According to HSE06 on r²SCAN geometries, an H atom (neighbours Ga at 1.69 Å (which has 4 O), Zn at 2.02 Å (3 O), Ga at 2.10 Å (4 O); nearest O at 2.43 and 2.45 Å) at an O vacancy with one H 2.0 Å away (charge -1; as H on metal; the missing O was bonded to 2 Ga and 2 Zn; the metals nearest to the vacant site are Ga at 1.5 Å, Zn at 1.6 Å, Ga at 2.0 Å, Zn at 2.7 Å and Zn at 2.8 Å) in gallium zinc oxide (amorphous, 2 Ga per 1 Zn) (remark: such values missed their lab check, which had only other elements; a learned potential made the glass; metals trap two of the electrons) has a NQCC C_Q for ²H of 0.040 MHz and a quadrupolar asymmetry parameter η_Q of 0.39. According to RPBE//rev-vdW-DF2, CCHCHCHCO(ads) → CCHCHCHC(ads) + O(ads) on the Rh(100) surface has an energy barrier for the surface reaction from the adsorbed initial state of 0.81 eV. According to RPBE, a threefold-coordinated Si atom with one dangling bond and three O neighbours, near the interface between SiO2 and Si0.75Ge0.25(110) strained to the Si lattice (4.3 Å into the amorphous SiO2 from interface 2, total charge 0, reaction: Si-H + H2O → Si-OH + H2) (remark: one path at one site in one model; may include a change elsewhere in the stack; not checked against measurements) has a forward activation energy of 0.78 eV, an activation energy of the reverse reaction of 1.96 eV and a reaction energy ΔE_r (E_FS − E_IS) of -1.18 eV. At the rev-vdW-DF2 level, Co(CH2CHCH2)(CO)3 adsorbed on the mixed cobalt/silicon-terminated (100) face of CoSi already covered with 5.1 iodine atoms per square nanometer (supercell area of 1.56 nm²) shows a max. Co-C bond length (adsorbate) of 2.11 Å, a d_max(C-C) within the adsorbate of 1.42 Å and a carbon–oxygen bond length in the adsorbate of 1.15 Å. At the r²SCAN+rVV10 level, the reaction N-H* + Ti(NMe2)4 → N-Ti(NMe2)3* + HNMe2 (first ligand exchange) on NH2/H-terminated GaN(10-10) (one NH2 per surface Ga, one H per surface N) (cell area 0.99 nm²) (remark: this method missed its lab check on barriers) shows a ΔE‡ relative to the adsorbed reactants of 0.79 eV, a ΔE‡ relative to separated reactants of -0.12 eV and a back-reaction barrier from the surface-bound products of 0.27 eV. At the HSE level, substitutional cobalt on the hafnium site in hafnon (HfO4Si) (charge -2, spin 3/2, about Cs symmetry, nucleus: Co with 6 O at 2.05 to 2.33 Å, part of the defect and with the most spin) shows a net unpaired spin inside the atomic Voronoi polyhedron of 2.809 electrons, an atomic s spin population ρ_s (PAW sphere) of 0.009 electrons, a N_p↑ − N_p↓ in the atom's PAW sphere of 0.010 electrons and an integrated d spin density inside the atomic PAW sphere of 2.776 electrons. According to ωB97M-V/SMD//B3LYP-D4, the first transition state in the aqueous cleavage of the Si-N bond of Si(NHSiH3)(NH2)2-NH2 (a cluster model of silicon nitride) by OH⁻ with N(CH3)4⁺ (3 further explicit waters, etchant at 1 mol/L, its parts already together, associative path; at this point: Si-O forms) has a Si-N WBO (bond to leaving group) of 0.81, an IAO charge on the central Si atom of 1.71 e, a partial charge on the leaving nitrogen from intrinsic atomic orbital analysis of -1.03 e and a Wiberg bond order of the Si–O bond being formed of 0.14. According to r²SCAN-D4//ωB97X-D3(BJ), the gas-phase dissociative ionization e⁻ + Mo(CO)5(SMe2) → Mo(CO)5⁺ + Me2S + 2 e⁻ (remark: not checked against measurements) has a 0 K thermochemical limit for the reaction of 9.87 eV.